Calculations on a Pb substitutional on Al in AlAg3 (C2/m) (on 1 of 8 sublattice sites) with DFT-r2SCAN yield a density of states N(E) averaged over approximately EF ± 0.4 eV of 0.275 states/eV per atom. With evGW@r2SCAN, we obtain for Pb3Te2Br2 (P-1) a calculated band-gap energy of 1.68 eV.